Computed values

Formula	Case	Functional	Remark	Position of the (+1/-1) defect level below the bottom of the conduction band (energetically most favourable site for each charge, hydride centres only at -1) [eV]
H interstitial in amorphous Ga-Zn-O (Ga:Zn = 1:5)	average over samples	r2SCAN	a learned potential made the glass; not checked against measurements; the RPA puts such levels lower in energy	-0.76